Calculated properties

ordered In0.8Al0.2Sb (I-4m2, #119) / MACE-MPA-0+D3(BJ) (machine-learned potential) / compression modulus 47 GPa
Ba4SnSiSe8 (Pm), on the lattice of Ba4SnSiS8 / mTASK / theoretical minimum direct band gap 2.499 eV
CsK2ScP2O8 (P-3m1, #164), +2.4% uniaxial strain along [11-20], other dimensions held / r²SCAN / static dielectric constant ε0 10.2
RuPtAl2 (P4/mmm, #123) / PET-MAD-S 1.6 (machine-learned potential) / ΔEf -1.00 eV/atom
Si5CGe4 (I-4m2), at 6 GPa / PBEsol (remark: without LO-TO splitting) / highest optical phonon frequency at Γ 545 cm⁻¹
WFe3Si2 (P4/mmm, #123), -0.75% uniaxial strain along [100] / HSE06 / electronic density of states near the Fermi level (within about 0.2 eV) 0.256 states/eV per atom / elastic strain energy 0.914 meV per atom / uniaxial stress σ (positive in tension) -3.744 GPa
cubic antiperovskite Ca3GeO, +1.5% uniaxial strain along [001] / PBEsol (remark: without LO-TO splitting) / highest optical phonon frequency at Γ 349 cm⁻¹
Mo2AlSb3 (P-4m2), on the lattice of Nb2AlSb3 / PBEsol / electronic density of states near the Fermi level (within about 0.2 eV) 0.851 states/eV per atom / free-carrier plasma energy averaged over all directions 2.728 eV / Drude plasma frequency for light polarized in the basal plane 2.965 eV / intraband plasma frequency ωp (E ∥ c) 2.175 eV / bulk resistivity × MFP, directional mean 19.28 10⁻¹⁶ Ω m² / ρ0λ within the basal plane 15.63 10⁻¹⁶ Ω m²
AgInCl3Br (P1, #1) / LDA (remark: doubtful) / reciprocal of the direction-averaged inverse hole effective mass 1.075 m_0
AgCr2BiBr8 (I422, #97) / PBEsol (remark: not the ground state) / V/N 26.6 Å^3/atom
Cs2SeCl4Br2 (I4/mmm), +1.5% biaxial strain in the (001) plane / r²SCAN (remark: without LO-TO splitting) / highest optical phonon frequency at Γ 258 cm⁻¹
CdSnGeZnO4 (Pm, #6) / LDA / theoretical band gap 0.46 eV
Sc4AsSe3 (Cmmm, #65), +3% biaxial strain in the (001) plane / r2SCAN+rVV10 / electronic density of states near the Fermi level (within about 0.2 eV) 0.482 states/eV per atom / elastic strain energy 17.84 meV per atom / direction-averaged in-plane stress σip (positive for tension) 4.554 GPa
InSiS3 (P-31m) / PET-OMat-S+D3(BJ) (machine-learned potential) / V/N 21.6 Å^3/atom
In3Al2AsSb4 (R3m, #160), -0.5% biaxial strain in the (0001) plane / PBEsol / theoretical band gap 0.00 eV
NaScBi2O6 (R3), -1.5% biaxial strain in the (0001) plane / N12 (remark: doubtful) / average ε∞ 6.138 / directionally averaged long-wavelength refractive index 2.478
GaAl2P2As (I-4m2, #119), +4.5% biaxial strain in the (001) plane / r²SCAN / V/N 22.1 Å^3/atom
BaCa3H4N4 (I4mm, #107) / PBEsol / reciprocal of the direction-averaged inverse hole effective mass 0.982 m_0 / Γ-point frequency of the computational cell's topmost phonon branch 3425 cm⁻¹
Ni5SiAs (P4/mmm) / MACE-MPA-0 (machine-learned potential) (remark: without LO-TO splitting) / highest optical phonon frequency at Γ 300 cm⁻¹
Mg2Cd4S3Se3 (P2/m, #10) / HSE06 / theoretical band gap 0.87 eV
ScMnAsO (P4/nmm, #129), -0.5% biaxial strain in the (001) plane / CHGNet 0.3.0 (machine-learned potential) / lowest zone-center optical phonon frequency (negative if imaginary) -43.15 cm⁻¹
MgAs2O6 (P-31m, #162) / LDA / V/N 10.0 Å^3/atom
TaNi (P4/nmm), +1.5% biaxial strain in the (001) plane / vdW-DF / V/N 15.1 Å^3/atom
NbRhCo4 (F-43m, #216) / r²SCAN / magnetic moment 1.21 Bohr magnetons per atom
NaZrAsO5 (C2/c) / HSE06 / theoretical minimum direct band gap 5.102 eV / Voigt–Reuss–Hill shear modulus 37.51 GPa / Young's modulus E in the Hill approximation 94.93 GPa / Poisson's ratio (Voigt–Reuss–Hill average) 0.265 / speed of sound (longitudinal, polycrystalline) 5.378 km/s / polycrystalline transverse sound velocity 3.040 km/s
KNaNb2O6 (KNN) (Pm, #6), -2.25% biaxial strain in the (001) plane, other dimensions held / PBEsol (remark: without LO-TO splitting) / highest optical phonon frequency at Γ 891 cm⁻¹
AgSn4 (Ccce, #68) / OFR2 / ΔEf 0.08 eV/atom
Th4N4Cl3F (Cm, #8) / r²SCAN / V/N 22.3 Å^3/atom
ScTiAg4Al2 (P4/mmm, #123) / PBEsol / room-temperature resistivity 21.0 μΩ cm
BaNiZnF6 (P312, #149) / RS-DDH / theoretical band gap 8.86 eV
LaNi3Ag2 (Cmmm, #65), on the lattice of LaNi3Cu2 / PBEsol / electronic density of states near the Fermi level (within about 0.2 eV) 0.544 states/eV per atom / free-carrier plasma energy averaged over all directions 3.863 eV / bulk resistivity × MFP, directional mean 13.93 10⁻¹⁶ Ω m²
InAl3P3Sb (P3m1, #156) / r²SCAN / ΔEf -0.47 eV/atom